DFT results

- Nb2Mo in I4/mmm, (100) surface, 8.0 Å film: WC mean density of states in a window of roughly ±0.2 eV centred on EF 1.060 states/eV per atom
- NiAs-type TiSe, (11-20)-oriented surface, 8.4 Å film: WC mean density of states in a window of roughly ±0.2 eV centred on EF 0.891 states/eV per atom
- Cr2Rh3Pt4 in C2/m, (001) surface, 15.3 Å film: GGA-PBEsol (remark: not the ground state) mean density of states in a window of roughly ±0.2 eV centred on EF 1.412 states/eV per atom, electron spin polarization in an energy window around EF 16.32 %, largest local magnetic moment (spin contribution) 2.047 μ_B
- Au3LaSr in Cmcm: r2SCAN+rVV10 mean density of states in a window of roughly ±0.2 eV centred on EF 0.508 states/eV per atom
- AlCuV, (001) film, about 8 Å thick: HSE mean density of states in a window of roughly ±0.2 eV centred on EF 0.379 states/eV per atom
- AuV5 in Cmmm: r²SCAN mean density of states in a window of roughly ±0.2 eV centred on EF 0.870 states/eV per atom
- AlNb2Ta in P4/mmm, (110)-oriented surface, 4.8 Å film: r²SCAN mean density of states in a window of roughly ±0.2 eV centred on EF 1.194 states/eV per atom
- TiTa2NbC4 in I-4m2, (100) surface, 4.4 Å film: HSE12s (remark: doubtful) mean density of states in a window of roughly ±0.2 eV centred on EF 0.364 states/eV per atom
- AlFe2 in I4/mmm, (100)-oriented surface, 4.3 Å film: r²SCAN mean density of states in a window of roughly ±0.2 eV centred on EF 0.450 states/eV per atom, electron spin polarization in an energy window around EF -6.03 %, largest local magnetic moment (spin contribution) 3.022 μ_B
- NiTa8 in I4/mmm, (110)-oriented surface, 13.5 Å film: GGA-PBEsol mean density of states in a window of roughly ±0.2 eV centred on EF 1.077 states/eV per atom
- CaRh2GaGe in P4/nmm, (100) surface, 6.2 Å film: r²SCAN mean density of states in a window of roughly ±0.2 eV centred on EF 0.411 states/eV per atom
- PdRh2Si2 in P4/mbm, (100)-oriented surface, 13.8 Å film: HSE mean density of states in a window of roughly ±0.2 eV centred on EF 0.374 states/eV per atom
- AgPt3Ca4 in R-3m: HSE mean density of states in a window of roughly ±0.2 eV centred on EF 0.206 states/eV per atom
- CrTa5 in C2/m: LDA mean density of states in a window of roughly ±0.2 eV centred on EF 1.239 states/eV per atom
- CuPd in R-3m, (11-20)-oriented surface, 9.4 Å film: r²SCAN (remark: doubtful) mean density of states in a window of roughly ±0.2 eV centred on EF 0.406 states/eV per atom
- TaZr3Se8 in R-3m, sheet, 2 layers: mBEEF mean density of states in a window of roughly ±0.2 eV centred on EF 0.366 states/eV per atom
- CuCsF3 in P4/mbm, (101)-oriented surface, 8.4 Å film: GGA-PBEsol mean density of states in a window of roughly ±0.2 eV centred on EF 0.227 states/eV per atom, electron spin polarization in an energy window around EF -53.91 %, largest local magnetic moment (spin contribution) 0.424 μ_B
- Sr2IrGe in Amm2, (110) surface, 9.5 Å film: r²SCAN mean density of states in a window of roughly ±0.2 eV centred on EF 0.537 states/eV per atom
- Ir2Mo in I41/amd, (001)-oriented surface, 11.5 Å film: SCAN+rVV10 mean density of states in a window of roughly ±0.2 eV centred on EF 0.759 states/eV per atom
- WNb in Amm2, (110)-oriented surface, 8.3 Å film: HSE12s mean density of states in a window of roughly ±0.2 eV centred on EF 0.750 states/eV per atom
- Sr5Si4 in C2/m, (010) surface, 9.6 Å film: GGA-PBEsol mean density of states in a window of roughly ±0.2 eV centred on EF 0.614 states/eV per atom
- ReMoS3Te in Pmn21, sheet, 4 layers: r2SCAN+D3(BJ) (remark: doubtful: the differences between the cells may be largely numerical noise or rounding) mean density of states in a window of roughly ±0.2 eV centred on EF 0.596 states/eV per atom
- Al5Ni2Nb in I4/mmm, (100)-oriented surface, 5.9 Å film: EV93 mean density of states in a window of roughly ±0.2 eV centred on EF 0.447 states/eV per atom
- YMg5Ca2 in I4/mmm, (100)-oriented surface, 10.7 Å film: r²SCAN mean density of states in a window of roughly ±0.2 eV centred on EF 0.704 states/eV per atom
- CoHfSi in I4/mmm, (100)-oriented surface, 9.2 Å film: r²SCAN mean density of states in a window of roughly ±0.2 eV centred on EF 0.684 states/eV per atom
- CuWTi in P4/nmm, (100)-oriented surface, 7.8 Å film: LDA mean density of states in a window of roughly ±0.2 eV centred on EF 0.996 states/eV per atom
- Bi2AuTe in R-3m: r²SCAN mean density of states in a window of roughly ±0.2 eV centred on EF 0.540 states/eV per atom, mean Fermi velocity ⟨vF⟩ 10.59 10⁵ m/s
- Pt3Co4 in I4/mmm, (001)-oriented surface, 12.5 Å film: r2SCAN+rVV10 mean density of states in a window of roughly ±0.2 eV centred on EF 0.948 states/eV per atom, electron spin polarization in an energy window around EF -67.31 %, largest local magnetic moment (spin contribution) 2.123 μ_B
- Ta2HfN in P4/nmm, (100)-oriented surface, 4.9 Å film: r²SCAN mean density of states in a window of roughly ±0.2 eV centred on EF 0.649 states/eV per atom
- Ag8P in I4/mmm, (110) surface, 12.1 Å film: HSE12s mean density of states in a window of roughly ±0.2 eV centred on EF 0.253 states/eV per atom
- Zn2PdHf in F-43m, (110)-oriented surface, 4.4 Å film: MS-PBEl mean density of states in a window of roughly ±0.2 eV centred on EF 0.668 states/eV per atom
- HfB in Cmcm, (001)-oriented surface, 8.0 Å film: HISS mean density of states in a window of roughly ±0.2 eV centred on EF 0.293 states/eV per atom